Compound	Space group	System	Theory	Remark	Result	measured
niobium tungsten sulfide (NbWS$_4$)	#187	biaxially strained by -1.6% in the (0001) plane	rev-vdW-DF2	-	mean atomic volume 18.1 Å^3/atom	-
Si5Sn	R32	-	PW91	-	N(E) within ~0.2 eV of E$_F$ 0.400 states/eV per atom	-
potassium lanthanum titanium oxide (KLaTi$_2$O$_6$)	#25	applied [001]–[010] shear of +1.8%	GGA-PBEsol	doubtful	harmonic mean of the directional hole effective masses 1.418 m₀	-
ordered Ga$_{0.75}$Al$_{0.25}$Sb$_{0.5}$As$_{0.5}$	#115	-	PBEsol0	-	calculated E$_g$ (direct) 1.601 eV	-
cobalt vanadium silicide (CoVSi$_2$)	#47	-	PET-OMat-S (machine-learned potential)	without LO-TO splitting	top zone-centre optical mode 397 cm⁻¹	-
MgCr2S4	Fd-3m	at 5 GPa	WC	-	max. atomic spin moment m$_s$ 2.711 Bohr magnetons	-
NaLaTi$_2$O$_6$ (sodium lanthanum titanate)	#121	biaxially strained by +1.2% in the (100) plane	GGA-PBE	-	elastic strain energy 3.177 meV/atom; average in-plane stress (tensile positive) 3.812 GPa	-
sodium iron nitride (NaFeN)	#186	+1% (10-10) biaxial strain, out-of-plane dimension fixed	GGA-PBE	-	calculated electronic band gap 0.28 eV	-
PdSi	P213	-	GGA-PBE	-	unit cell dimension a 4.887 Å; mass density 7.656 g/cm^3; average nearest-neighbor distance 2.584 Å; min. NN distance for Pd 2.584 Å	PdSi (Pnma): density 7.69 g/cm³
Mg$_3$NH$_3$	#221	-	GGA-PBEsol	-	mass density 2.031 g/cm^3; average nearest-neighbor distance 2.095 Å; unit cell dimension a 4.189 Å; average distance from the N site to its 6 nearest neighbors 2.095 Å	-
AlBNSb	#187	-	rVV10	doubtful: it relaxed to a cell whose proportions differ from the given one's by over 8%	Voigt–Reuss–Hill shear modulus 35.67 GPa; VRH Young's modulus 89.45 GPa; C$_{11}$ 300.9 GPa; C$_{12}$ 121.2 GPa; C$_{13}$ 5.08 GPa; C$_{33}$ 23.99 GPa	-
Rb6GaAlO6	Cm	-	MACE-MPA-0 (machine-learned potential)	-	bulk modulus B$_0$ 32 GPa	-
MoC (molybdenum monocarbide)	#129	external pressure of 10 GPa	GGA-PBEsol	-	mean atomic volume 9.9 Å^3/atom	-
calcium tantalum tin oxide (Ca$_2$TaSnO$_6$)	#123	-	SevenNet-l3i5 (machine-learned potential)	-	ΔH$_f$ -2.39 eV per atom	-
cesium lead tin selenide (Cs$_4$PbSnSe$_6$)	#8	biaxially strained by +3% in the (001) plane	HSE06@PBE	-	calculated electronic band gap 1.92 eV	-
MgBaF$_2$Br$_2$	#8	keeping the BaMgF$_2$Cl$_2$ lattice	GGA-PBE	-	calculated E$_g$ (direct) 4.174 eV	-
Mg2SnSiO6	R3	-1.5% biaxial strain in the (0001) plane	PBEsol+D3(BJ)	-	mean atomic volume 9.6 Å^3/atom	-
Ni$_7$PdGe$_4$Si$_4$	#6	under uniaxial strain of +0.8% in the [001] direction	r²SCAN	-	mean atomic volume 13.0 Å^3/atom	-
ordered InTe$_{0.5}$Se$_{0.25}$S$_{0.25}$	#156	biaxially strained by -1.5% in the (0001) plane	SevenNet-l3i5+D3(BJ) (machine-learned potential)	-	elastic strain energy 2.592 meV/atom; average in-plane stress (tensile positive) -0.867 GPa	-
potassium nickel tin oxide (K$_2$Ni$_2$Sn$_2$O$_7$)	#162	-	r²SCAN	-	magnetic moment 0.31 Bohr magnetons per atom	-
NaCrS$_2$ (sodium thiochromite)	#164	-	PBEsol+U	-	magnetic moment 0.75 Bohr magnetons per atom	-
Nb$_2$CN	#123	applied [110]–[001] shear of +1.5%	GGA-PBE	doubtful: the differences between the cells may be largely numerical noise or rounding	N(E) within ~0.2 eV of E$_F$ 0.448 states/eV per atom	-
strontium scandium niobium oxide (SrSc$_2$NbO$_6$)	#155	external pressure of 4.5 GPa	GGA-PBEsol	-	mean atomic volume 12.1 Å^3/atom	-
HfTaCrN3	Imm2	-	GGA-PBE	doubtful: it includes the strain energy of another functional's geometry	ΔH$_f$ -1.23 eV per atom	-